Simulation summary

Calculations on La3Ru2 in R-3c with r²SCAN yield a bulk resistivity times mean free path along the axis where the product is largest of 36.5 ×10⁻¹⁶ Ω m². With r²SCAN, we obtain for Mo₃Al₄Si₂ in C2 a bulk resistivity times mean free path along the axis where the product is largest of 23.1 ×10⁻¹⁶ Ω m².